First-principles data

Crystal  Space group  System  Theory  Remark  Result  lab value
orthorhombic ZnSiN$_2$  -  lithium replacing zinc  r2SCAN with HSE06 band edges  further charges may be stable  transition level above valence band (0/-1) 0.79 eV; transition level below conduction band (0/-1) 4.06 eV  -
La$_2$IrGa$_{10}$  I4/mmm  (116) surface, top layer Ga, then 3 Ga  DFT-r2SCAN  -  surface energy 1.0 J/m2  -
Bi$_6$MgO$_8$(SO$_4$)$_2$  C2  bismuth vacancy, 4c (0.16, 0.58, 0.99)  r2SCAN with HSE06 band edges  -  unpaired electrons (charge +2) 1; unpaired electrons (charge +1) 2; unpaired electrons (charge 0) 1; unpaired electrons (charge -1) 0.00; unpaired electrons (charge -2) 1; unpaired electrons (charge -3) 0.00  -
Co$_2$B  Fddd  (111) surface, top layer Co, then 2 Co  DFT-r2SCAN  -  tensile surface stress averaged over directions 2.0 N/m  -
CuBSe$_2$  Pna2$_1$  beryllium replacing boron, at the chemical potential limit most favorable to the defect  r2SCAN with HSE06 band edges  -  formation energy with Fermi level in mid gap -0.80 eV  -
Cu$_2$Te  C2/m  (001) surface, top layer Te, then Cu  r2SCAN+rVV10  -  work function 4.4 eV  -
SrMoAsO6  P312  (10-10) surface, ending in 2 O over Sr, from the bulk band edges  r2SCAN+U  -  ionization energy 4.3 eV  -
K$_3$MnCrO$_8$  R3m  manganese on the chromium site  r2SCAN with HSE06 band edges  further charges may be stable  unpaired electrons (charge +1) 0.00; unpaired electrons (charge 0) 1  -
Zr$_6$NiAl$_2$  P$\bar{6}$2m  (11$\bar{2}$0) surface, top layer 2 Zr, then NiAl$_2$  DFT-r2SCAN  -  work function 3.5 eV  -
chalcopyrite CuAlS2  I-42d  (102) surface, ending in CuAlS2 over CuAlS2, from the bulk band edges  DFT-HSE06  -  electron affinity 3.2 eV  -
SrCa$_5$O$_6$  C2/m  hydrogen interstitial, at the chemical potential limit most favorable to the defect  r2SCAN with HSE06 band edges  -  formation energy with Fermi level in mid gap 1.47 eV  -
CaC2O4  Pmna  F on O's site, site 4h at 0 0.47 0.18  r2SCAN with HSE06 band edges  -  zero phonon line (hole capture at charge 0) 2.67 eV; relaxation energy (hole capture at charge 0) 1.25 eV; mean phonon energy (hole capture at charge 0) 146 meV; lower bound on the Huang Rhys factor (hole capture at charge 0) 8.6; classical barrier to nonradiative capture (hole capture at charge 0) 0.41 eV; emission peak if radiative (hole capture at charge 0) 1.43 eV  -
Ba$_2$AlSn$_2$  C2/m  -  DFT-r2SCAN  -  nearest neighbours (Al–Sn) 2.63 Å; nearest neighbours (Ba–Sn) 3.64 Å; nearest neighbours (Ba–Al) 3.66 Å  -
Zr$_2$Fe$_3$Ge  P6$_3$/mmc  (10$\bar{1}$0) surface, top layer 2 Ge, then 2 Fe  DFT-r2SCAN  -  work function 4.9 eV  -
KPt$_2$S$_3$  R$\bar{3}$m  bromine replacing sulfur  r2SCAN with HSE06 band edges  -  unpaired electrons (charge +1) 0.00; unpaired electrons (charge 0) 1; unpaired electrons (charge -1) 0.00  -
alpha-Al2O3  R-3c  Hf on Al's site next to La on Al's site  DFT-HSE06  Hf_Al–La_Al(+3) may not be converged  binding energy (positive if they attract) (Hf_Al(+1) + La_Al(+2) → Hf_Al–La_Al(+3)) -0.21 eV  -
NiRuGa$_2$  P4/mmm  (111) surface, top layer NiRuGa$_2$, then NiRuGa$_2$  DFT-r2SCAN  -  outer atoms move out from slab middle (Ru) -0.11 Å; outer atoms move out from slab middle (Ga) 0.18 Å; outer atoms move out from slab middle (Ni) -0.11 Å  -
GaN  -  magnesium replacing gallium  DFT-HSE06  -  transition level above valence band (0/-1) 0.13 eV; transition level below conduction band (0/-1) 3.07 eV  GaN (P63mc): defect level below the conduction band = 0.355 eV (for Mg, trap from generic Mg-related defect, not the shallow acceptor); GaN (wurtzite, P63mc): defect level above the valence band = 0.17 eV (for Mg, acceptor)
AgAsSeO$_6$  P312  (10$\bar{1}$0) surface, top layer AgO$_2$, then As, from the bulk band edges  DFT-r2SCAN  -  electron affinity 6.8 eV  -
NdNi2Sn2  P4/nmm  (100) surface plane, NdNi2Sn2-terminated, with NdNi2Sn2 beneath  DFT-r2SCAN  -  tensile surface stress averaged over directions 2.0 N/m  -
sellaite (MgF$_2$)  -  fluorine vacancy  DD-RSH-CAM  -  transition level above valence band (+1/0) 10.46 eV; transition level below conduction band (+1/0) 3.78 eV; transition level above valence band (0/-1) 11.71 eV; transition level below conduction band (0/-1) 2.53 eV  -
YSc3Se6  P21/m  Zr on Sc's site, site 2e at 0.71 0.25 0.98, in the growth that favours it most  r2SCAN with HSE06 band edges  -  formation energy with Fermi level at valence band top (charge +1) -1.04 eV; formation energy with Fermi level at valence band top (charge 0) 0.10 eV  -
Li$_4$GeO$_4$  Cmcm  oxygen vacancy, Wyckoff position 8f (0, 0.2, 0.51)  r2SCAN with HSE06 band edges  further charges may be stable  zero phonon line (electron capture at charge +1) 3.67 eV; relaxation energy (electron capture at charge +1) 1.35 eV; mean phonon energy (electron capture at charge +1) 64 meV; lower bound on the Huang Rhys factor (electron capture at charge +1) 21.1; classical barrier to nonradiative capture (electron capture at charge +1) 0.99 eV; emission peak if radiative (electron capture at charge +1) 2.32 eV  -
YBiO4  P2/c  interstitial O  r2SCAN with HSE06 band edges  -  transition level above valence band (+2/0) 1.23 eV; transition level below conduction band (+2/0) 0.93 eV  -